ZnMoN2 in #186, compare: mixture by LDA against the same mixture relaxed again -> LDA energy relative to the mixture of competing phases -41 meV atom⁻¹